DFT results

With LC-ωPBE-D3(BJ)/SMD//B3LYP-D4 with no outer waters and a literature proton hydration energy, we obtain for the proton dissociation step [Co(NH3)4(H2O)2]^3+ <=> [Co(NH3)4(OH)(H2O)]^2+ + H^+ in water (remark: the same calculation in ωB97M-V/SMD missed its lab check; the method's mean absolute error on like measurements is 4.1 log units) a pK_a at 25 °C of 2.9.
Calculations on [BiCl(H2O)7]²⁺ = [BiCl(OH)(H2O)4]⁺ + 2 H2O + H⁺ (aqueous) with DLPNO-CCSD(T)/CBS//B3LYP-D4 plus ωB97M-V/SMD solvation with no outer waters and a literature proton hydration energy (remark: the same calculation in ωB97M-V/SMD missed its lab check; the method's mean absolute error on like measurements is 4.4 log units) yield a pK_a at 25 °C of -1.5.
Calculations on the aqueous equilibrium HNCS ⇌ NCS⁻ + H⁺ (ligand, in any protonation state: thiocyanate) with ωB97M-V/SMD//B3LYP-D4 with 12 explicit outer waters plus a DLPNO-CCSD(T) correction found without them (remark: the method's mean absolute error on like measurements is 1.0 log units; a structure keeps a stray imaginary mode) yield a pK_a at 25 °C of -3.2.
Calculations on the aqueous equilibrium [Sn(OH)(H2O)3]⁺ ⇌ [Sn(OH)2(H2O)] + H2O + H⁺ with r2SCAN-D4/SMD//B3LYP-D4 with no outer waters and a literature proton hydration energy (remark: the same calculation in ωB97M-V/SMD missed its lab check; the method's mean absolute error on like measurements is 4.0 log units) yield a pK_a at 25 °C of 2.4.